| formula | space group | case | theory | work function [eV] |
|---|---|---|---|---|
| tetragonal Cu2HfTi3 (110) surface | No. 99 | 6.3 Å thick | DFT-PBEsol | 3.99 |